* Ir3 Pd1 in I4/mmm, No. 139: r2SCAN shortest Ir–Ir bond length 2.72 Å, closest Ir–Pd contact distance 2.72 Å